With AFQMC on cohesion (against r2SCAN), we obtain for CaMoO₄ (F4̄3m) a correction by AFQMC to the cohesive energy of -0.09 eV per atom.
With AFQMC on cohesion (against r2SCAN), we obtain for SrCuTeF (P4/nmm) a correction by AFQMC to the cohesive energy of -0.11 eV per atom.
With AFQMC on cohesion (against r2SCAN), we obtain for Na2WO4 (Fd-3m) a correction by AFQMC to the cohesive energy of 0.02 eV per atom.
Calculations on Na2LiP (P63/mmc) with AFQMC on cohesion (against r2SCAN+rVV10) yield a correction by AFQMC to the cohesive energy of -0.04 eV per atom.